AuInSTe in No. 160 / PBEsol (remark: without LO-TO splitting) / maximum zone-center phonon frequency (no LO-TO splitting) 200 1/cm